Simulation summary

The Fe interstitial (Feᵢ) in O₃W (space group No. 14) was studied in DD-RSH-CAM (remark: a lower state may be missing; a further charge may be stable; a charge may not be stable; this method missed its lab check), where its highest stable charge state equals 6 e and its lowest stable net charge equals 0.00 e.
A complex of Sc replacing Si and the H interstitial (Sc_Si–Hᵢ) in 4H-CSi (in its lowest form at each charge) was studied in DD-r2SCAN (remark: not checked against measurements), where its relaxation volume ΔV_rel of the -2 charge state, Fermi energy at the valence band edge equals 12.7 Å³, its relaxation volume (charge state -2, electron reservoir at the CBM) equals 11.7 Å³, its biaxial strain coefficient of the formation energy ((001) plane, tensile strain positive) in charge state -2, Fermi energy at the valence-band maximum equals -311 meV/%, its rate of change of the formation energy with uniaxial-stress tensile strain along [100], q = -2, Fermi energy at the valence band edge, lowest value over orientations equals -126 meV/% and its max ∂E_form/∂ε for [100] uniaxial stress, tension positive, maximum taken over orientations, charge state q = -2, εF = VBM equals -120 meV/%.
Within r2SCAN+rVV10//rev-vdW-DF2, the reaction CH3CHC* → CH2CHC* + H* on Si-terminated Mo5Si3(110) (remark: the same calculation in rev-vdW-DF2 missed its lab check) is found to have an ETS − EIS, with the adsorbed reactant as initial state of 1.22 eV.
An O atom (of a hydroxyl; neighbours Ga at 1.96 Å (which has 5 O), Zn at 2.06 Å (3 O); H at 0.969 Å; 0.97 Å from the defect) at interstitial H (charge -1; as a hydroxyl; nearest metals Zn at 2.5 Å, Ga at 2.5 Å, Ga at 2.6 Å, Zn at 2.9 Å and Ga at 3.1 Å) in non-crystalline In–Ga–Zn oxide with [In]:[Ga]:[Zn] = 1:2:1 was studied in HSE06 ΔSCF on r2SCAN geometries (remark: a learned potential made the glass; it may ionize in a larger cell; metals trap two of the electrons, and in HSE06 such forms are almost never as stable as charge +1; includes a lasting rearrangement of the glass; without the cell's charged background, about 0.2 eV higher per unit of positive charge), where its O 1s core-level binding energy shift relative to the O average in the defect-free film equals 0.28 eV.
Within ωB97X-D3(BJ), gas-phase SiI₂(CH₃)(N(CH₃)₂) + HI ⟶ SiI₃N(CH₃)₂ + CH₄ is found to have a length of the reacting Si–C bond in the first reactant of 1.85 Å, a Mayer bond order of the reacting Si-C bond in the first reactant of 1.20, a Si Hirshfeld charge (first reactant) of 0.32 e, a H–I bond length (reacting bond, second reactant) of 1.61 Å and a Mayer bond order of the second reactant's reacting hydrogen–iodine bond of 0.99.
Within r²SCAN, a complex of one oxygen vacancy and 2 hydrogen atoms near the interface of amorphous Al₂O₃ with the β-Ga₂O₃(-201) substrate (3.3 Å into the β-Ga2O3 from interface 1) (remark: one site in one model; the passivant doesn't stay bonded at the defect; not checked against measurements) is found to have a binding energy (positive if bound) relative to 2 separate atoms of interstitial H 4.3 Å into the β-Ga2O3 (Fermi level at the VBM of β-Ga2O3) of -1.26 eV.
gaseous SnCl2(thf) (name: dichloro(tetrahydrofuran)tin) was studied in binary-encounter-Bethe (BEB) theory on G0W0 levels//ωB97X-D3(BJ) (remark: not checked against measurements), where its total electron-impact ionization cross section at 10 eV equals 0.181 Å², its total electron-impact ionization cross section at 12 eV equals 1.20 Å², its total electron-impact ionization cross section at 15 eV equals 4.21 Å², its total electron-impact ionization cross section at 20 eV equals 9.58 Å², its total electron-impact ionization cross section at 30 eV equals 17.1 Å² and its total electron-impact ionization cross section at 50 eV equals 22.8 Å².
A Tc dopant on a Hf site in baddeleyite-type hafnium oxide (charge +2, spin 1/2, about C1 symmetry, nucleus: O with 1 Tc at 1.86 Å and 2 Hf at 2.23 to 2.27 Å, 1.86 Å from the atom with the most spin) was studied in DD-PBE0 on HSE06 geometries, where its isotropic hyperfine parameter a for ¹⁷O equals -3.57 MHz, its electron–nuclear dipolar coupling constant T for ¹⁷O (A∥ = A_iso + 2T) equals -13.5 MHz, its quadrupolar coupling constant χ of oxygen-17 equals -5.03 MHz and its net unpaired spin inside the atomic Voronoi polyhedron equals 0.061 electrons.
an extra In atom in amorphous NbN (relaxed from the largest voids, mean over sites) was studied in PBEsol on r2SCAN geometries (remark: the same calculation in r2SCAN missed its lab check; a learned potential made the glass; other atoms move most in some hops; an estimate, as the glass settled further at some sites; the glass settled further at some sites; single hops understate the barrier to diffusion), where its solution energy at the saddle point of the lowest-barrier hop, relative to bulk In equals 3.38 eV.
Within LAK on r2SCAN geometries, a Zn atom (bonded to 5 O; to 4 O without the defect; 3.82 Å from the defect) at an O vacancy (charge +2; the missing O was bonded to 1 In and 2 Zn; nearest metals Zn at 2.0 Å, Zn at 2.4 Å, In at 2.7 Å, Ga at 3.1 Å and Ga at 3.5 Å) in non-crystalline In–Ga–Zn oxide with [In]:[Ga]:[Zn] = 1:1:2 (remark: such values missed their lab check; a learned potential made the glass) is found to have a ⁶⁷Zn NMR quadrupolar coupling parameter C_Q of 25.0 MHz.
A C atom (bonded to 3 H and Si; one of 3 alike) of intact adsorbed SiMe3(OMe) on bare Ge(100), with buckled dimers (p(2×2)) (coverage 0.78 per nm²) was studied in r2SCAN+rVV10, where its bond distance R(C–H) equals 1.09 Å, its bond distance R(C–Si) equals 1.85 Å and its height above the topmost non-hydrogen atom of the adsorbate-free surface equals 3.0 Å.
A complex of F replacing O and Ge replacing Y (F_O–Ge_Y) in bixbyite O₃Y₂ (charge -1, spin 1/2, on the Y site with 6 O at a mean 2.28 Å, about C1 symmetry, nucleus: O with 3 Y at 2.18 to 2.20 Å, 3.18 Å from the atom with the most spin) was studied in HSE06, where its isotropic hyperfine parameter a for ¹⁷O equals -11.2 MHz, its electron–nuclear dipolar coupling constant T for ¹⁷O (A∥ = A_iso + 2T) equals -2.67 MHz, its quadrupolar coupling constant χ of oxygen-17 equals 0.76 MHz, its η equals 0.49, its net unpaired spin inside the atomic Voronoi polyhedron equals 0.026 electrons and its Ns↑ − Ns↓ in the atom's PAW sphere equals 0.001 electrons.
Within ωB97M-V/SMD//B3LYP-D4 with no outer waters, aqueous [Sn(C2H3O2)2(OH)2(H2O)2] (octahedral, singlet, ligand bound by 2 carboxyl O; ligand, in any protonation state: acetate) is found to have an E_HOMO of -10.758 eV, a lowest unoccupied MO energy (orbital may be spatially diffuse) of 0.336 eV, a ΔE_solv (continuum model) of -104.6 kJ/mol and a molecular dipole moment of 5.80 D.
A C atom (in a molecule with no bond to the surface; bonded to H and 2 C; one of 2 alike) of intact adsorbed Ni(acac)2 on hydroxylated α-cristobalite SiO₂(101) (single silanols, 4.9 OH/nm²) (coverage 0.61 per nm²) was studied in HSE06 ΔSCF on r2SCAN+rVV10 geometries (remark: its lab check passed, but had no case like this), where its C 1s binding energy (referenced to the vacuum level of the adsorbate-free surface, calibrated to one measured line) equals 289.97 eV.
the reaction Rh(Me-amd)(CO)2* → Rh(Me-amd)(CO)* + CO* on Rh(111) precovered with 10.2 O per nm² (1.57 nm² cell, Me-amd: N,N'-dimethylacetamidinate) was studied in harmonic transition-state theory on rev-vdW-DF2 (remark: this method missed its lab check on clean surfaces' barriers; may be too fast, as any rise to the separated fragments isn't counted), where its log10 of the forward rate coefficient in s⁻¹ at 200 °C equals 11.0, its log10 of the forward rate coefficient in s⁻¹ at 300 °C equals 11.5, its log10 of the forward rate coefficient in s⁻¹ at 400 °C equals 11.9 and its log₁₀ of the reaction probability per gas-surface collision at 300 °C, without blocking by the layer equals 0.0.
A freestanding 1.2 nm thick membrane with (10-10) surface orientation, made of Al₃Ir (space group No. 194) (10 atomic layers, both faces Al-terminated, 300 K, current along [0001]) was studied in r²SCAN (remark: not checked against measurements; partly reconstructed from the ideal cut), where its Sharvin conductance per width GSh/W at a Fermi-level offset of -0.2 eV equals 2.98 G₀/nm, its Sharvin conductance per width GSh/W at a Fermi-level offset of -0.1 eV equals 2.39 G₀/nm, its Sharvin conductance per width GSh/W at a Fermi-level offset of +0.1 eV equals 3.04 G₀/nm and its Sharvin conductance per width GSh/W at a Fermi-level offset of +0.2 eV equals 3.35 G₀/nm.
Pt diffusion by exchange with a vacancy in AlOs (space group No. 221) (on Al's site, paired with a vacancy of Al) was studied in PBEsol on r2SCAN geometries (remark: not checked against measurements; a lower, disordered structure isn't counted; an upper bound; activation energies built on it missed their lab check), where its migration energy for three-dimensional diffusion equals 4.31 eV and its peak energy of the highest impurity–vacancy exchange step, measured from the most strongly bound impurity–vacancy pair equals 1.68 eV.
Within r2SCAN+rVV10, the reaction Si-H* + Ta(NtBu)(NEt2)3 → Si-Ta(NtBu)(NEt2)2* + HNEt2 (ligand exchange on a hydrogen-ended surface) on H-terminated Si(100)-(2×1) with one H per dimer atom (1.18 nm² cell) (remark: its k-points omit Γ, so the gap may be too wide) is found to have an E_HOMO (slab, vs. vacuum, before reaction) of -5.25 eV, an E_LUMO of the slab vs. vacuum (before the step) of -3.56 eV, a position of the slab's highest filled level on the vacuum scale following the reaction and release of any volatile product of -4.40 eV and a position of the reacted slab's lowest empty electronic state relative to E_vac after release of any product gas of -2.72 eV.
A vacancy of Zr in ZrSiO4 (space group I41/amd) (charge -1, spin 1/2, about C1 symmetry, nucleus: O with 1 Si at 1.63 Å and 2 Zr at 2.13 to 2.34 Å, 2.76 Å from the atom with the most spin) was studied in HSE06 (remark: this charge is never the stable one; the state is in doubt), where its isotropic hyperfine parameter a for ¹⁷O equals -6.29 MHz, its electron–nuclear dipolar coupling constant T for ¹⁷O (A∥ = A_iso + 2T) equals -5.54 MHz, its net unpaired spin inside the atomic Voronoi polyhedron equals 0.029 electrons, its Ns↑ − Ns↓ in the atom's PAW sphere equals 0.001 electrons and its atomic p spin population ρp (PAW sphere) equals 0.026 electrons.
gaseous Rh(allyl)3 (name: tris(allyl)rhodium) was studied in binary-encounter-Bethe (BEB) theory on G0W0 levels//ωB97X-D3(BJ) (remark: not checked against measurements), where its total electron-impact ionization cross section at 8 eV equals 0.0835 Å², its total electron-impact ionization cross section at 10 eV equals 1.42 Å², its total electron-impact ionization cross section at 12 eV equals 3.39 Å², its total electron-impact ionization cross section at 15 eV equals 7.21 Å², its total electron-impact ionization cross section at 20 eV equals 14.3 Å² and its total electron-impact ionization cross section at 30 eV equals 24.1 Å².
O-deficient, Y-doped monoclinic ZrO₂ (P21/c), 12.5% of cation sites holding Y and 3.12% of O sites empty for charge neutrality (clamped to the polar phase's (111) plane at +2% biaxial strain, in its own lowest orientation, one quasi-random Zr28Y4O62 cell) was studied in HSE06 on r2SCAN+rVV10 geometries (remark: not checked against measurements; the polar phase is strongly distorted; a more distorted form of the stress-free polar phase is lower), where its shift of the highest occupied level from its position in the polar Pca2_1 film, using anion alignment equals -0.18 eV and its conduction-band-minimum shift from the polar Pca21 film's value, anion-aligned equals -0.11 eV.
Within r²SCAN, O at a vacancy of Pt near Pt on Al's site in Al₂Pt (space group No. 225) (remark: not checked against measurements) is found to have a formation energy relative to that of interstitial O next to a vacancy of Al of -1.06 eV.
Within DD-PBE0 on HSE06 geometries, Pd replacing Zn (Pd_Zn) in wurtzite OZn (charge +1, spin 3/2, about C3v symmetry, nucleus: Zn with 4 O at 1.96 to 2.01 Å, 3.29 Å from the atom with the most spin, mean of 3 alike) is found to have a quadrupole coupling constant of ⁶⁷Zn of 9.47 MHz and a net unpaired spin inside the atomic Voronoi polyhedron of 0.003 electrons.
the gas-phase protolysis Rh(CH2CHCHCH2)Cp + HCl → Rh(CH2CHCHCH2)Cl + CpH was studied in CCSD(T)//ωB97X-D3(BJ) (remark: the same calculation in ωB97M-V missed its lab check on transition metals' reaction enthalpies), where its enthalpy of reaction at 298 K equals 108.5 kJ/mol.